Calculated properties

1. BaPtGe<sub>3</sub> (#107): DFT-r2SCAN crystallographic density D<sub>x</sub> 8.43 g cm⁻³, signed distance to the hull of all other phases (positive above) -61 meV/atom, atomisation energy per atom 4.54 eV per atom, DOS at the Fermi level 0.31 per eV per atom
2. Sr<sub>2</sub>BeN<sub>2</sub> (#139): DFT-HSE06 calculated E<sub>g</sub> 1.83 eV
3. Cd<sub>2</sub>AuAlSe<sub>4</sub> (#121): DD-RSH-CAM with spin-orbit coupling calculated difference between the lowest direct and fundamental band gaps (E<sub>dir</sub> − E<sub>g</sub>) in DD-RSH-CAM 0.00 eV
4. V<sub>4</sub>Zn<sub>5</sub> (#139): DFT-r2SCAN largest site-resolved magnetic moment 0.83 Bohr magnetons, magnetisation μ<sub>0M</sub> 0.00 T, absolute DOS spin polarization at E<sub>F</sub> 0.00 %, energy of the lowest non-ferromagnetic order relative to the ferromagnetic state -5 meV per magnetic atom
5. wurtzite GaN: r2SCANh calculated minimum direct band gap 3.13 eV, crystallographic density D<sub>x</sub> 6.16 g cm⁻³, signed distance to the hull of all other phases (positive above) -668 meV/atom; vs expt.: band gap = 3.36 eV (hexagonal, 300 K), density = 6.095 g/cm³ (wurtzite, 300 K)
6. orthorhombic BeSiN<sub>2</sub> (#33): evGW0 calculated E<sub>g</sub> 7.60 eV
7. K<sub>2</sub>Zn<sub>2</sub>O<sub>3</sub> (#14), Cu interstitial (Cu<sub>i</sub>): r2SCAN, against HSE06's band edges depth of the defect's deepest level from the nearer band edge 0.63 eV
8. Mo<sub>3</sub>Rh<sub>4</sub> (#71): DFT-r2SCAN average volume per atom 14.4 Å³ per atom